Computed values

Formula; Symmetry; Case; Functional; Remark; Result
cubic Laves phase LaNi2; -; -; r²SCAN; -; electronic DOS in a window of about ±0.2 eV centered on the Fermi energy 0.560 states/eV per atom
ordered ZrS0.5Se0.5Te; P3m1; -; rev-vdW-DF2; -; "electronic DOS in a window of about ±0.2 eV centered on the Fermi energy 0.248 states/eV per atom; G_H 20.31 GPa; Hill Young's modulus E_H 50.02 GPa; single-crystal elastic constant C11 88.72 GPa; single-crystal elastic constant C12 20.02 GPa; single-crystal elastic constant C13 11.53 GPa"
Sc2NiAs; Amm2; -3% biaxial strain in the (001) plane, other dimensions held; HSE06; -; "electronic DOS in a window of about ±0.2 eV centered on the Fermi energy 0.358 states/eV per atom; mean magnitude of the group velocity on the Fermi surface 4.284 10⁵ m/s; E(ε) − E(0) 27.92 meV atom⁻¹; mean in-plane stress σ_∥ (positive = tensile) -9.104 GPa"
Mo2VRh intermetallic; P4/mmm; -; HSE06; -; "electronic DOS in a window of about ±0.2 eV centered on the Fermi energy 0.762 states/eV per atom; mean magnitude of the group velocity on the Fermi surface 3.839 10⁵ m/s"
HfNi5 intermetallic; Cmmm; ε_biax = +1.5% in the (100) plane; r2SCAN+SOC; doubtful: the average over energy may be far from the value at the Fermi level itself, and can even change the other way; electronic DOS in a window of about ±0.2 eV centered on the Fermi energy 1.003 states/eV per atom
TiRhCuAl intermetallic; F-43m; -; AM05; -; "electronic DOS in a window of about ±0.2 eV centered on the Fermi energy 0.818 states/eV per atom; mean magnitude of the group velocity on the Fermi surface 2.768 10⁵ m/s"
MgRhNiIn intermetallic; F-43m; -; WC; -; "electronic DOS in a window of about ±0.2 eV centered on the Fermi energy 0.565 states/eV per atom; mean magnitude of the group velocity on the Fermi surface 4.485 10⁵ m/s"
ordered Hf0.5Zr0.5Rh2; F-43m; -; PBEsol; -; electronic DOS in a window of about ±0.2 eV centered on the Fermi energy 1.015 states/eV per atom